Simulation summary

[DFT (r2SCAN)] Sn2GeSi (I-42d), Zn interstitial defect (remark: may include the filling of a band): binding energy of an extra zinc atom to the host lattice = -1.73 eV, voltage for inserting one zinc atom = -0.86 V
[DFT (r2SCAN)] Ta2CoSi2 (C2/m), (31-1) surface (remark: on (31−1), with the saddle 0.57 eV below the gas): H2O dissociation barrier starting from the gas-phase molecule at the r2SCAN level = 0.00 eV
[DFT (r2SCAN)] cadmium pyrovanadate (C2/m): magnetic moment per atom = 0.00 μ_B/atom
[r²SCAN+rVV10] Ge3TeSe2 (P3m1), neutral Se vacancy, under selenium-rich conditions: E_form = 2.40 eV
[DFT (r2SCAN)] GaNbO4 (C2/m): formation energy from the elements = -2.56 eV atom⁻¹
[DFT (r2SCAN)] Hf2BN (Cmcm), Cl as a dilute alloying solute: ΔH_sol(Cl on N site) = 1.00 eV, solution energy of Cl on the N site at saturation = 4.01 eV, Cl_N defect relaxation volume ΔV_rel = 10.5 Å³
[hybrid DFT (HSE06)] Zn2SiTe4 (I-4): theoretical energy gap = 1.74 eV
[r²SCAN+rVV10] Sc3Cu2Ga intermetallic (P-3m1), (01-13) face (remark: perhaps lowered by a distortion): specific surface energy = 1.63 J m⁻²
[DFT (r2SCAN)] neodymium iron gallium selenide (Nd3FeGaSe7) (P6_3) (remark: 4f moments left out; the magnetic order is undecided): site magnetic moment (max.) = 3.39 Bohr magnetons, saturation magnetic polarisation J_s = 0.00 T
[hybrid DFT (HSE06)] praseodymium gallate (Pnma), neutral O vacancy, under oxygen-rich conditions: E_form = 5.49 eV
[hybrid DFT (HSE06)] PdZnP2O7 (Imma): theoretical direct band gap = 2.15 eV, theoretical E_gap with SO coupling = 2.07 eV
[DFT (r2SCAN)] sodium gadolinium titanium oxide (NaGdTiO4) (Pbcm): ρ_calc = 5.49 g/cm3, signed distance to the hull of all other phases (positive above) = 13 meV/atom, cohesive energy = 6.24 eV atom⁻¹
[the study of a defect (r²SCAN, against HSE06's band edges, with one trapped carrier's self-interaction removed)] La3Sc5O12 (Ia-3d), Au on Sc's site: energy of formation of the defect with the Fermi energy at the gap centre, in the growth limit that favours it = 1.58 eV
[r²SCAN+rVV10] copper beryllium tin telluride (Cu2BeSnTe4) (I-42m), (1 1 1) face: specific surface energy = 0.52 J m⁻²
[DFT (r2SCAN)] PtAu15 intermetallic (P-6m2): compression modulus = 158 GPa
[DFT (r2SCAN)] calcium manganese vanadium oxide (Ca12MnV7O32) (P1): ρ_calc = 3.56 g/cm3, signed distance to the hull of all other phases (positive above) = 2 meV/atom, cohesive energy = 5.94 eV atom⁻¹
[r²SCAN+rVV10] yttrium indium telluride (YInTe3) (C2/m): compression modulus = 38 GPa
[DFT (r2SCAN)] FeThAsN (P4/nmm), Na interstitial defect (remark: may include the filling of a band): binding energy of an extra sodium atom to the host lattice = -2.92 eV, voltage for inserting one sodium atom = -2.92 V
[DFT (r2SCAN)] NaZnGe (P-6m2), (10-13) surface (remark: perhaps lowered by a distortion): specific surface energy = 0.59 J m⁻²
[r²SCAN+U] Mo9O26 (P2/c) (remark: the magnetic order is undecided): magnetic moment per atom = 0.00 μ_B/atom
[r²SCAN+U] sarcopside-type nickel phosphate (remark: the magnetic order is undecided): site magnetic moment (max.) = 1.72 Bohr magnetons, saturation magnetic polarisation J_s = 0.17 T, energy by which FM order is favored over the best competing order = -5 meV per magnetic atom
[DFT (r2SCAN)] Ta5Ga3 intermetallic (I4/mcm), (1 1 0) face: vacuum work function = 4.39 eV
[DFT (r2SCAN)] iron aluminum silicide (Fe14AlSi) (P4/mmm): magnetic moment per atom = 2.22 μ_B/atom
[r²SCAN+rVV10] indium gallium antimonide (InGa3Sb4) (P-43m), (1 1 0) face: semi-local DFT electron affinity (EA) = 4.26 eV, semi-local DFT ionization potential (IP) = 4.62 eV
[r²SCAN+rVV10] scandium molybdenum oxide (Sc2MoO6) (P4_2/mnm): conduction-band density of states effective mass = 5.72 m_e, valence-band DOS effective mass = 2.13 m_e, minimum energy separation to the next conduction band for states near the CBM = 0.01 eV, smallest principal value of the conduction-band effective mass tensor = 1.56 m_e, largest principal value of the conduction-band effective mass tensor = 4.66 m_e, splitting between the spin-up and spin-down conduction band minima = 0.00 eV
[hybrid DFT (HSE06)] LaAgC2O6 (Pmc2_1): V/N = 12.6 Å^3/atom
[hybrid DFT (HSE06)] InOF (Pmn21): theoretical energy gap = 2.91 eV
[hybrid DFT (HSE06)] gold tin phosphide (Au3SnP7) (P2_1/m): theoretical energy gap = 0.47 eV
[HSE06, as a correction to r²SCAN+rVV10] alpha-alumina, (0001) face: IP (HSE06) = 7.50 eV, hybrid-functional (HSE06) electron affinity at the most stable facet = -0.33 eV [experiment: Al2O3 (phase not stated): electron affinity 1.35 eV]
[DFT (r2SCAN)] LaTiGe3 (P63/mmc): magnetic moment per atom = 0.00 μ_B/atom
[RPBE] BaRu4Sn6 intermetallic (I-42m), (1 1 4) face: specific surface energy = 0.96 J m⁻²
[r²SCAN+rVV10] silver tin arsenide (AgSn2As3) (Cc): shear elastic modulus = 23 GPa, elastic modulus (E) = 60 GPa